Calculated properties

interface between SiO₂ and Si(111), Si dangling bond (backed by three Si, a centre of the Pb family) near the interface, in the silicon, 0.8 Å away from interface 2 by HISS (remark: one site in one model; the same calculation in HSE06 failed its lab check) => energy of the +1/0 charge transition level above the valence-band maximum of silicon 0.19 eV, energy of the 0/-1 charge transition level above the valence-band maximum of silicon 1.30 eV